HSE06+D3 run on InAl4Bi2Sb3 (C2) finished: volume = 30.0 Å³ per atom
DFT-HSE06 run on NbMoO4 (P-42_1m, #113) finished: volume = 11.7 Å³ per atom
BEEF-vdW run on LiScPt (Cmcm, #63) finished: volume = 17.5 Å³ per atom
DFT-r2SCAN run on Y3InO4Br2 (P4/mmm, #123) finished: volume = 19.9 Å³ per atom